First-principles data

Br₅IPbRb₂Sn (space group No. 47); DFT (PBEsol); electron band mass 0.13 mₑ
Cu2WS2Se2, sheet, -1.6% biaxial strain in its plane; PW91 (remark: doubtful); electron band mass 1.12 mₑ